Calculated properties

Calculations on a carbon–zirconium defect pair (C_Si–Zr_Si) in quartz (SiO2) (P3221) (charge +1, spin 1/2, about C1 symmetry, nucleus: O with 2 Si at 1.60 to 1.63 Å, 2.52 Å from the atom with the most spin) with PBEsol on HSE06 geometries yield a ¹⁷O isotropic hyperfine coupling constant of -1.00 MHz, an A_dip(¹⁷O) (A∥ = A_iso + 2A_dip) of -19.5 MHz, an e²qQ/h for ¹⁷O of -4.26 MHz and a N↑ − N↓ in the atom's Voronoi cell of 0.116 electrons.

With r2SCAN on HSE06 geometries, we obtain for Si on Hf's site next to Ti on Hf's site in monoclinic HfO2 (P21/c) (charge -1, spin 1/2, about C1 symmetry, nucleus: O with 1 Ti at 2.07 Å and 3 Hf at 2.17 to 2.26 Å, 2.07 Å from the atom with the most spin) (remark: in a test radical the isotropic part was over 25% off the all-electron value) a ¹⁷O isotropic hyperfine coupling constant of 1.56 MHz and an A_dip(¹⁷O) (A∥ = A_iso + 2A_dip) of -1.43 MHz.

With r2SCAN on HSE06 geometries, we obtain for a hafnium–phosphorus defect pair (Hf_Ge–P_Ge) in quartz-type GeO2 (charge 0, spin 1/2, about C1 symmetry, nucleus: O with 2 Ge at 1.73 to 1.79 Å, 1.79 Å from the atom with the most spin, the higher in isotropic coupling's size of 2 such) (remark: this charge is never the stable one; in a test radical the isotropic part was over 25% off the all-electron value) a ¹⁷O isotropic hyperfine coupling constant of -130 MHz and an A_dip(¹⁷O) (A∥ = A_iso + 2A_dip) of -11.3 MHz.

Calculations on Mn on Al's site in α-Al2O3 (R-3c) (charge -1, spin 5/2, about C3 symmetry, nucleus: O with 3 Al at 1.80 to 1.92 Å and 1 Mn at 1.99 Å, 1.99 Å from the atom with the most spin, mean of 3 alike) with DD-PBE0 on HSE06 geometries yield a ¹⁷O isotropic hyperfine coupling constant of -6.59 MHz, an A_dip(¹⁷O) (A∥ = A_iso + 2A_dip) of -1.20 MHz, an e²qQ/h for ¹⁷O of 2.14 MHz and a N↑ − N↓ in the atom's Voronoi cell of 0.069 electrons.